Calculated properties

S_O near the a-Al2O3/monolayer MoS2 interface, 1.4 Å into the amorphous Al2O3 from interface 1, at a site bonded to 3 Al
functional: HISS
remark: one site in one model; shallow levels aren't counted
stable charge across the gap of monolayer MoS2: 0.00 e

an O vacancy near the interface of amorphous HfO2 on monolayer MoS2, 3.0 Å into the amorphous HfO2 from interface 2, at a site bonded to 4 Hf
functional: r2SCAN+rVV10
remark: one site in one model; shallow levels aren't counted; a nearby site is lower; a lower state of another sort isn't counted; a lower structure may be missing
stable charge across the gap of monolayer MoS2: 2 e